* Zn_Hf near the a-HfO2/a-InGaZn4O7 interface, a-HfO2 side, 1.7 Å from interface 1, site with 7 O nearest neighbors: HSE06 (remark: one site in one model; this method missed its lab check) isotropic O-17 hyperfine coupling constant of the atom with the largest spin density, charge state -1 -49.3 MHz
* Mg/Sn co-substituted GaN in the layered hexagonal phase, kept flat, with cation-site fractions of 25% and 25%, respectively, 0 GPa, Ga24Mg12Sn12N48 quasirandom supercell, single configuration: r2SCAN+rVV10 (remark: not checked against measurements) lattice parameter a 3.476 Å, lattice constant c 4.612 Å
* α-PbO2-type TiO2 with 4 V for Ti and 1 Ti vacancy in 16 formula units, most favorable arrangement found, no external stress: LDA (remark: the same calculation in r2SCAN+rVV10 missed its lab check; these methods wrongly put other TiO2 phases below rutile; the α-PbO2-type cell's phonons weren't tested) energy with the rutile phase taken as zero -25.0 meV per formula unit
* amorphous indium gallium zinc oxide with an atomic ratio of In:Ga:Zn = 5:1:3, Zn atom (bonded to 4 O; 2.53 Å from the defect) at an O vacancy holding two H (charge +2; as one H on metal and a hydroxyl; the missing O was bonded to 2 In, 1 Ga and 1 Zn; nearest metals In at 2.2 Å, Zn at 2.2 Å, In at 2.3 Å, Ga at 2.3 Å and In at 3.4 Å): r2SCAN (remark: such values missed their lab check; a learned potential made the glass) ⁶⁷Zn quadrupolar coupling constant C_Q 24.9 MHz, asymmetry η_Q of the quadrupole coupling tensor 0.73
* amorphous Ga2O3 (a-Ga2O3), O vacancy (charge +1; the missing O was bonded to 3 Ga; nearest metals Ga at 1.8 Å, Ga at 1.9 Å, Ga at 2.2 Å, Ga at 3.4 Å and Ga at 3.5 Å): HSE06 (remark: not checked against measurements; a learned potential made the glass) energy with respect to the mean of the two adjacent charge states (positive means this state is never stable) 1.51 eV
* a shorted capacitor of tetragonal (P4mm) PbTiO3 (001) between Au(001) electrodes, 16 cation planes thick, ending in TiO2 below and PbO above, fcc Au strained to fit the film, abrupt single-domain model, polarized toward the top interface, reached by spontaneous reversal from the opposite polarity: PBEsol on r2SCAN+rVV10 geometries (remark: not checked against measurements; the electrode is strained by up to 5.7%) normal component of the electric field within the film (negative if directed against the polarisation) -2.1 MV/cm
* Pt on Cu's site in amorphous Cu50Zr50, mean over sites: r2SCAN (remark: not checked against measurements; a learned potential made the glass; some hops end in hardly any well; sites were chosen for an easy hop of the host's atom) migration barrier into a neighboring Cu vacancy 1.03 eV
* the reaction HCOOH* → HCOO* + H* on Ir(211) precovered with 1.6 (EtCp) per nm², 1.82 nm² cell: r2SCAN+rVV10//rev-vdW-DF2 (remark: the same calculation in rev-vdW-DF2 missed its lab check on clean surfaces' barriers) activation energy from the adsorbed reactant 0.13 eV, reverse barrier height, E_b,rev, from products at infinite separation on the surface 1.51 eV